Q: What does GGA-PBE give for PbC2O4 (#2) (remark: doubtful: it includes the strain energy of another functional's geometry)?
A: The E_form is -1.3 eV per atom.
In the lab, it shows a formation enthalpy of -851.4 kJ/mol, or -1.261 eV/atom (298 K).